{"formula": "gas-phase dissociative ionization e⁻ + AlH(OiPr) → Al(OiPr)⁺ + H + 2 e⁻", "xc": "CCSD(T)//ωB97X-D3(BJ)", "remark": "not checked against measurements", "thermochemical onset at 0 K [eV]": 10.01}
{"formula": "the reaction N(CH3)2* → CH3NCH2* + H* on Ni/Si-terminated NiSi(111)", "xc": "harmonic transition-state theory on optB88-vdW//rev-vdW-DF2", "remark": "the same calculation in rev-vdW-DF2 missed its lab check on barriers", "base-10 logarithm of the forward reaction rate constant in s⁻¹ at 200 °C": 3.4, "base-10 logarithm of the forward reaction rate constant in s⁻¹ at 300 °C": 4.9, "base-10 logarithm of the forward reaction rate constant in s⁻¹ at 400 °C": 6.0, "log10 of the reverse reaction rate per site in s⁻¹ at unit coverages and 300 °C": 1.1}
{"formula": "the aqueous reaction CH3C(O)OOH + SiH4 → CH3COOH + SiH3(OH)", "case": "undissociated molecules at 1 mol/L in pure water, no explicit solvent", "xc": "DLPNO-CCSD(T)/CBS//B3LYP-D4 plus ωB97M-V/SMD solvation", "remark": "checked against only a few measurements", "Gibbs free energy of reaction at 25 °C [kJ/mol]": -425.6}
{"formula": "RuHCl(CO)3* → RuCl(CO)3* + H* on the Al-terminated RuAl(100) surface", "xc": "r2SCAN+rVV10//rev-vdW-DF2", "remark": "this method puts whole depositions too far uphill", "ΔE_rxn (species adsorbed separately) [eV]": 0.00}
{"formula": "bare Ru(0001)", "case": "reaction [C2H5S]* + Ru(EtCp)2 → EtCp* + [C2H5S]Ru(EtCp) (Ru(EtCp)2 = bis(ethylcyclopentadienyl)ruthenium) at a full inhibitor layer of ethanethiol (bound by EtSH → C2H5S* + ½ H2; 6.3 per nm²), 1.57 nm² cell", "xc": "rev-vdW-DF2//r2SCAN+rVV10", "remark": "not checked against measurements; a structure isn't fully relaxed; an inhibitor lifts off the surface, over an unknown barrier; from a constrained structure, not a true saddle", "TS energy relative to separated reactants [eV]": 5.40, "activation energy from the adsorbed state [eV]": 5.98}
{"formula": "reaction Zn(C2H5)(hfac)* → Zn(hfac)* + C2H5* on Ir(111)", "case": "hfac: hexafluoroacetylacetonate", "xc": "harmonic transition-state theory on rev-vdW-DF2", "remark": "this method missed its lab check on barriers", "base-10 logarithm of the forward reaction rate constant in s⁻¹ at 200 °C": 11.2, "base-10 logarithm of the forward reaction rate constant in s⁻¹ at 300 °C": 11.4, "base-10 logarithm of the forward reaction rate constant in s⁻¹ at 400 °C": 11.6, "log10 of the reverse reaction rate per site in s⁻¹ at unit coverages and 300 °C": 8.4, "log₁₀ of the surface reaction probability per collision from the gas phase at 300 °C": 0.0}
{"formula": "wurtzite AlN in which Be replaces 8.33% of the cations and O replaces 8.33% of the anions", "case": "fully relaxed, single Al44Be4N44O4 SQS", "xc": "PBEsol", "basal-plane static dielectric constant at fixed strain": 8.45, "static relative permittivity ε_r along c at constant strain": 9.90}
{"formula": "amorphous SiO2 with 4.1 OH/nm²", "case": "reaction O-H* + Ru(EtCp)(NC4H4) → O-Ru(EtCp)* + pyrrole (Ru(EtCp)(NC4H4) = (ethylcyclopentadienyl)(pyrrolyl)ruthenium) at a full inhibitor layer of bis(dimethylamino)dimethylsilane (bound by SiMe2(NMe2)2 + H* → SiC4H12N* + C2H7N; 2.1 per nm²), lateral cell area: 1.45 nm²", "xc": "optB88-vdW//r2SCAN+rVV10", "remark": "not checked against measurements; one patch of a glass that a learned potential made; the slab has a lower form", "reaction energy to the adsorbed products, relative to the separated reactants [eV]": 0.08, "ΔE_rxn (separated reactants → separated products) [eV]": 0.98}
{"formula": "CH2C(a) → CHC(a) + H(a) on CoSi2(110)-Co/Si", "xc": "RPBE//rev-vdW-DF2", "energy barrier for the surface reaction from the adsorbed initial state [eV]": 1.21}
{"formula": "α-AlF3(01-12) at its fivefold site", "case": "reaction Al(NH2)2* + F* → Al vacancy + AlF(NH2)2(g) at a top Al atom (originally bonded to 5 F), 1.92 nm² cell", "xc": "ωB97M-V//r2SCAN+rVV10", "remark": "not checked against measurements", "E_des(etch product) [eV]": 5.91}
{"formula": "gaseous TiOF⁻", "case": "triplet, anion of: fluorooxotitanium", "xc": "ωB97X-D3(BJ)", "remark": "a ground state's spin is unsure", "vibrational zero-point energy [eV]": 0.106}
{"formula": "the gas-phase dissociative electron attachment e⁻ + SeH(SiH3) → Se(SiH3) + H⁻", "xc": "B2GP-PLYP-D3(BJ)//ωB97X-D3(BJ)", "remark": "not checked against measurements", "thermochemical onset at 0 K [eV]": 2.66}
{"formula": "Σ57 (774)[1-10] symmetric tilt grain boundary in bcc Mo", "xc": "LAK + Landauer transport", "remark": "the same calculation in r2SCAN missed its lab check", "ASR (area-specific resistance) [fΩ m²]": 0.981, "mean probability of electron backscattering at the interface [%]": 53.1, "Landauer conductance divided by cross-sectional area [×10¹⁵ S/m²]": 0.5411}
{"formula": "4H polytype of SiC (P6₃mc) with aluminum substituted for 6.25% of its silicon atoms (3.0×10²¹ dopants per cm³)", "case": "ordered array of neutral impurities on hexagonal (h) sites, 4 nearest-neighbor C, pure host's r2SCAN lattice, local symmetry 3m, spin-orbit coupling neglected", "xc": "r²SCAN", "remark": "not checked against measurements; another form is close in energy, and other methods may prefer it", "energy of the VBM above the Fermi level for the undoped host at the same hole concentration, assuming rigid bands [eV]": 0.334, "rigid-band DOS at E_F of the host at the same p-type carrier concentration [per eV per cm³]": 1.4e+22}
{"formula": "CCN adsorbed on Co/Si-terminated CoSi(100)", "xc": "r2SCAN+rVV10//rev-vdW-DF2", "remark": "the same calculation in rev-vdW-DF2 missed its lab check; the slab's lower magnetic state isn't used", "ΔE_f (vs. CH4(g), NH3(g), H2(g)) [eV]": 4.59}
{"formula": "gas-phase dissociative ionization e⁻ + CoCl2(OMe2) → CoCl2⁺ + Me2O + 2 e⁻", "xc": "ωB97M-V//ωB97X-D3(BJ)", "remark": "not checked against measurements", "thermochemical onset at 0 K [eV]": 11.70}
{"formula": "(2×1) Si0.5Ge0.5(100) with one chlorine atom chemisorbed on each atom of the surface dimers", "case": "etch step (*Ge)2(*GeCl)SiCl + HCl(g) → (*Ge)(*GeCl)SiCl2 + *GeH (HCl breaking the Si-Ge back bond), Si site with initial bond lengths Si-Cl 2.04 Å and Si-Ge 2.38, 2.39, 2.46 Å, breaking the 2.38 Å bond, 1.22 nm² cell", "xc": "r2SCAN+rVV10", "remark": "its k-points omit Γ, so the gap may be too wide; one random arrangement of the alloy", "theoretical pre-reaction bandgap of the thin slab with surface states [eV]": 1.48, "theoretical thin-slab bandgap (transition state, surface states included) [eV]": 1.51, "theoretical electronic gap of the thin slab model with surface-bound products, counting surface states [eV]": 1.57}
{"formula": "polar orthorhombic (Pca21) Hf0.5Zr0.5O2 with Gd on 6.25% of the cation sites and compensating vacancies on 1.56% of the O sites", "case": "clamped to the polar phase's (001) plane at 0% biaxial strain, in its own lowest orientation, one quasi-random Hf15Zr15Gd2O63 cell", "xc": "LDA", "remark": "not checked against measurements", "total energy relative to the ferroelectric orthorhombic (Pca2_1) film [meV per formula unit]": 0.0}
{"formula": "non-crystalline In-Zn oxide of metal composition In:Zn = 1:3", "case": "In atom (bonded to 5 O at 2.10 to 2.18 Å), quenched structure 3, no defects", "xc": "HSE06 on r2SCAN geometries", "remark": "such values missed their lab check, which had only other elements; a learned potential made the glass", "C_Q(¹¹⁵In) [MHz]": 219}
{"formula": "AsCl(NCO)⁻ + Cl dissociation channel of electron attachment to an isolated AsCl2(NCO) molecule", "xc": "ωB97M-V//ωB97X-D3(BJ)", "remark": "not checked against measurements", "thermochemical onset at 0 K [eV]": 1.35}
{"formula": "gas-phase electron-impact dissociative ionization e + RuF3 → RuF2⁺ + F + 2e", "xc": "CCSD(T)//ωB97X-D3(BJ)", "remark": "not checked against measurements", "thermochemical onset at 0 K [eV]": 13.60}
{"formula": "amorphous In-Zn oxide (In:Zn = 1:1)", "case": "In atom (bonded to 6 O; 2.68 Å from the defect) at interstitial H (charge +1; as a hydroxyl; nearest metals Zn at 2.2 Å, Zn at 2.4 Å, Zn at 2.5 Å, In at 2.6 Å and In at 2.7 Å)", "xc": "HSE06 on r2SCAN geometries", "remark": "such values missed their lab check, which had only other elements; a learned potential made the glass; includes a lasting rearrangement of the glass; the sign means little, as η is near 1", "C_Q(¹¹⁵In) [MHz]": -137}
{"formula": "interstitial hydrogen in amorphous indium gallium zinc oxide (In:Ga:Zn = 1:3:6)", "case": "Fermi energy at E_C, chemical potential set by ½H2", "xc": "HSE06 (relaxed in HSE06)", "remark": "a learned potential made the glass; the activation energy is too high, to judge by measurements", "inter-sample standard deviation of the lowest formation energy plus the long-range migration barrier, charge state +1 [eV]": 0.07}
{"formula": "a-In–Ga–Zn–O with cation ratio In:Ga:Zn = 1:4:1", "case": "Ga atom (neighbours O at 1.83, 1.86 and 1.96 Å; H at 2.20 Å; nearest metal Ga at 3.01 Å; 1.87 Å from the defect) with the most spin in its sphere at an O vacancy holding two H (charge +1; as H2; the missing O was bonded to 3 Ga; nearest metals Ga at 1.9 Å, Ga at 2.4 Å, Ga at 2.8 Å, Ga at 3.0 Å and Ga at 3.2 Å)", "xc": "r²SCAN", "remark": "not checked against measurements; a learned potential made the glass; this method's Ga and In couplings were 30 to 70% too small in two measured radicals; the isotropic part lacks core polarization; this form is never the stable one in HSE06", "a_iso for ⁶⁹Ga [MHz]": 3440, "smallest-magnitude principal value of the ⁶⁹Ga hyperfine tensor [MHz]": 3358, "gallium-69 principal hyperfine parameter A of intermediate magnitude [MHz]": 3359, "largest-magnitude principal value of the ⁶⁹Ga hyperfine tensor [MHz]": 3602}